First-principles data

KCaAsI$_{6}$ (#149) by r2SCAN+rVV10 → energy above hull 53 meV/atom, cohesive energy 2.69 eV/atom, density 4.01 g/cm³, formation energy with spin-orbit coupling -1.021 eV/atom
C$_{12}$H$_{10}$O$_{16}$Tb$_{2}$ (#2) by r2SCAN+rVV10 (remark: 4f levels left out) → energy above hull 86 meV/atom, density 3.07 g/cm³